Simulation summary

According to r2SCAN+rVV10, CaCu$_{3}$Se$_{3}$ [P6$_{3}$/mmc, No. 194] has a net magnetic moment μ of 0.00 μB/atom.